DFT results

amorphous InGaZnO4, O atom (bonded to 3 Ga; 2.99 Å from the defect) at an O vacancy holding one H (charge -1; as H on metal; the missing O was bonded to 2 In, 1 Ga and 1 Zn; nearest metals In at 1.6 Å, In at 2.0 Å, Zn at 2.2 Å, Ga at 3.3 Å and Ga at 3.4 Å) by HSE06 on r2SCAN geometries (remark: such values missed their lab check; a learned potential made the glass; metals trap two of the electrons, and in HSE06 such forms are almost never as stable as charge +1) → electric quadrupole coupling constant C_Q of the O-17 nucleus 5.99 MHz